First-principles data

We ran optB86b-vdW on monoclinic HfGe3O8 in P2/m and found that its calculated smallest direct gap is 1.645 eV.
We ran HSE06 on cubic SnMg in Pm-3m (at the lattice parameters of InSn) (remark: doubtful) and found that its mean Fermi velocity ⟨v_F⟩ is 14.17 10⁵ m/s.
We ran PBEsol on cubic GaPtHfLi in F-43m and found that its volume is 15.2 Å3/atom.
When monoclinic Al3Zr5HfN3 in Cm is calculated with PBEsol, the volume is 16.0 Å3/atom.